First-principles data

BeCd₆Te₇ [R3, no. 146] (on the lattice of BeHg6Te7) was studied in PET-OMAD-S (machine-learned potential), where its elastic tensor component C44 equals 13.44 GPa, its polycrystalline Poisson's ratio ν (Hill average) equals 0.333, its longitudinal wave velocity of the polycrystalline aggregate equals 3.258 km/s, its S-wave velocity of the polycrystalline material equals 1.631 km/s and its θ_D^el equals 171.0 K.
Within PET-MAD-S 1.6 (machine-learned potential), Be₂Mg₃SSe₄ [I4̄m2, no. 119] is found to have an elastic tensor component C44 of 29.24 GPa, a polycrystalline Poisson's ratio ν (Hill average) of 0.299, a longitudinal wave velocity of the polycrystalline aggregate of 5.293 km/s, a S-wave velocity of the polycrystalline material of 2.833 km/s and a θ_D^el of 337.9 K.
GeSnTe₂ [P4/mmm, no. 123] was studied in GAM, where its elastic tensor component C44 equals 18.99 GPa, its polycrystalline Poisson's ratio ν (Hill average) equals 0.185, its longitudinal wave velocity of the polycrystalline aggregate equals 3.419 km/s, its S-wave velocity of the polycrystalline material equals 2.125 km/s and its θ_D^el equals 216.8 K.
Within PET-OMat-S (machine-learned potential), Ti₆MoFe [I4/mmm, no. 139] is found to have an elastic tensor component C44 of 30.56 GPa, a polycrystalline Poisson's ratio ν (Hill average) of 0.364, a longitudinal wave velocity of the polycrystalline aggregate of 5.469 km/s, a S-wave velocity of the polycrystalline material of 2.525 km/s and a θ_D^el of 336.9 K.
CrSn₄C₅ [P3m1, no. 156] was studied in PET-OMat-S (machine-learned potential), where its elastic tensor component C44 equals 59.98 GPa, its polycrystalline Poisson's ratio ν (Hill average) equals 0.245, its longitudinal wave velocity of the polycrystalline aggregate equals 6.060 km/s, its S-wave velocity of the polycrystalline material equals 3.522 km/s and its θ_D^el equals 468.0 K.
Hg₄Ag₅ [I4/mmm, no. 139] was studied in SevenNet-0 (machine-learned potential), where its elastic tensor component C44 equals 4.29 GPa and its polycrystalline Poisson's ratio ν (Hill average) equals 0.465.
Sc8Ge4TeSe3 [R-3m] (on the lattice of Sc8Si4TeSe3) was studied in PET-OMat-S (machine-learned potential), where its elastic tensor component C44 equals 61.35 GPa, its polycrystalline Poisson's ratio ν (Hill average) equals 0.269, its longitudinal wave velocity of the polycrystalline aggregate equals 5.153 km/s, its S-wave velocity of the polycrystalline material equals 2.895 km/s and its θ_D^el equals 345.9 K.
Within PET-OMat-S (machine-learned potential), HfNiC2 [P4/nmm] is found to have an elastic tensor component C44 of 83.16 GPa, a polycrystalline Poisson's ratio ν (Hill average) of 0.284, a longitudinal wave velocity of the polycrystalline aggregate of 5.958 km/s, a S-wave velocity of the polycrystalline material of 3.271 km/s and a θ_D^el of 502.2 K.
K₂MnBr₄ [I4/mmm, no. 139] (on the lattice of Rb2MnBr4) was studied in MACE-MPA-0 (machine-learned potential), where its elastic tensor component C44 equals 6.39 GPa, its polycrystalline Poisson's ratio ν (Hill average) equals 0.253, its longitudinal wave velocity of the polycrystalline aggregate equals 2.646 km/s, its S-wave velocity of the polycrystalline material equals 1.521 km/s and its θ_D^el equals 151.9 K.
Within CHGNet 0.3.0 (machine-learned potential), Y₃GaO₆ [R3, no. 146] is found to have an elastic tensor component C44 of 39.29 GPa, a polycrystalline Poisson's ratio ν (Hill average) of 0.356, a longitudinal wave velocity of the polycrystalline aggregate of 6.010 km/s, a S-wave velocity of the polycrystalline material of 2.838 km/s and a θ_D^el of 399.2 K.
Within GFN1-xTB (tight binding), SnSi₄ [I4₁/amd, no. 141] is found to have an elastic tensor component C44 of 40.63 GPa, a polycrystalline Poisson's ratio ν (Hill average) of 0.310, a Vickers hardness (empirical model) of 5.311 GPa, a longitudinal wave velocity of the polycrystalline aggregate of 6.275 km/s, a S-wave velocity of the polycrystalline material of 3.295 km/s and a θ_D^el of 382.0 K.
Within PBEsol, MgAl₂P₂ [P6₃/mmc, no. 194] is found to have an elastic tensor component C44 of 34.99 GPa, a polycrystalline Poisson's ratio ν (Hill average) of 0.248, a longitudinal wave velocity of the polycrystalline aggregate of 7.487 km/s, a S-wave velocity of the polycrystalline material of 4.334 km/s and a θ_D^el of 534.2 K.